First-principles data

lanthanum yttrium rhodium oxide La2YRhO6 [P21/c], O(i) center, optimal growth conditions for forming the defect by r2SCAN with HSE06 band edges (remark: further charges may be stable) -> formation energy with the Fermi level at midgap 1.31 eV